| compound | space group | case | experiment | functional | refractive index at 589 nm with excitons |
|---|---|---|---|---|---|
| AlIn₂O₆Sc | C2/m | - | - | HSE06+BSE | 2.190 |
| Al₂InN₃ | I4̄m2 | - | - | HSE06+BSE | 2.478 |
| O₈SiSn₂Zr | Cmm2 | - | - | HSE06+BSE | 2.034 |
| beta-MoO₄Zn | - | - | - | HSE06+BSE | 2.482 |
| AlBaN₃Si | P2₁ | - | - | G0W0+BSE | 2.316 |
| Al₂InN₄Sc | P2/m | external pressure of 2 GPa | - | HSE06+BSE | 2.672 |
| wurtzite MgTe | - | +1.5% shear deformation between [112̄0] and [11̄00] | - | HSE06+BSE | 2.742 |
| CaCdHf₂O₆ | Imm2 | - | - | G0W0+BSE | 2.249 |
| beta-O₃Te | - | -4.5% (112̄0) biaxial strain, out-of-plane dimension fixed | - | G0W0+BSE | 2.035 |
| CsFH₂Sr | P4/mmm | - | - | HSE06+BSE | 1.932 |
| InN₃Sc₂ | Immm | under biaxial strain of -0.8% in the (010) plane | - | HSE06+BSE | 3.068 |
| BeO₄Zn₃ | I4̄2m | - | - | HSE06+BSE | 2.082 |
| BiO₂SSc | P4mm | - | - | HSE06+BSE | 2.958 |
| CSi | P4₂/mnm | under biaxial strain of +1.6% in the (001) plane | unstrained CSi (6H, P63mc): refractive index = 2.6894 (at 498 nm) | HSE06+BSE | 2.691 |
| Al₂MgO₄ spinel | Fd3̄m | uniaxially strained by -4.5% along [111] | unstrained Al2MgO4 (spinel, Fd-3m): refractive index = 1.723 (at 589 nm) | HSE06+BSE | 1.770 |
| Mg2BN2Br | C2/c | at 4 GPa | - | HSE06+BSE | 2.098 |